rev-vdW-DF2 run on C15 W2Zr, +1% (110) biaxial strain finished: density of electronic states g(E) within roughly 0.2 eV on either side of the Fermi level = 0.466 states/eV per atom
PBEsol+SOC run on CaF2-type Al2Pt, at 1.5 gigapascals finished: density of electronic states g(E) within roughly 0.2 eV on either side of the Fermi level = 0.387 states/eV per atom, mean Fermi speed = 9.565 10⁵ m/s